Computed values

- clean silicon (100) surface with p(2×2) ordering of buckled dimers, reaction SiH3Cl → SiH3* + Cl*, 1.18 nm² cell: r²SCAN+rVV10 (remark: this method missed its lab check on barriers; a lower path may exist) surface reaction barrier starting from the adsorbed state 0.16 eV, transition-state energy relative to the separated reactants -0.32 eV
- α-cristobalite SiO$_{2}$(101) with 4.9 Q3 silanols (single Si-OH) per nm², reaction O-H* + RuCpEt(CO)2 → O-Ru(C5H5)(CO)2* + C2H6 (first ligand exchange), 1.63 nm² cell: rev-vdW-DF2//r²SCAN+rVV10 (remark: r2SCAN+rVV10 missed its lab check on barriers) barrier height referenced to the adsorbed state 1.22 eV, transition-state energy relative to the separated reactants 0.61 eV, backward barrier from the adsorbed products 1.40 eV, overall activation energy, largest rise from any state to a later one, with desorption included 1.22 eV